Computed values

* GaAlSb2 (space group No. 115): GGA-PBE unit-cell parameter a 4.400 angstrom, unit cell dimension c 6.195 angstrom, D_calc 4.710 g/cc, average distance from each atom to its closest neighbor 2.690 angstrom
* MgZnW2O8 (space group No. 3), at 12 GPa: GGA-PBE unit-cell parameter a 4.615 angstrom, lattice parameter b 5.623 angstrom, unit cell dimension c 4.880 angstrom, D_calc 7.675 g/cc, average distance from each atom to its closest neighbor 1.870 angstrom, shortest Zn–X distance (X in the first shell) 1.993 angstrom
* Cs5Cl3Br2 (space group Cmmm), +1% uniaxial strain along [010]: GGA-PBEsol unit-cell parameter a 5.853 angstrom, lattice parameter b 29.56 angstrom, unit cell dimension c 4.141 angstrom, D_calc 4.315 g/cc, average distance from each atom to its closest neighbor 3.564 angstrom, shortest Cl–X distance (X in the first shell) 3.532 angstrom
* Ti3MoN2 (space group No. 5): GGA-PBE unit-cell parameter a 5.907 angstrom, lattice parameter b 8.633 angstrom, unit cell dimension c 4.163 angstrom, D_calc 5.896 g/cc, average distance from each atom to its closest neighbor 2.028 angstrom